Computed values

ordered Ge₀.₇₅Si₀.₂₅ (P6₃mc, hexagonal), (101̄0) surface plane, 3.5 Å film, hydrogen-capped | HSE06@PBE | ionisation energy: 5.3 eV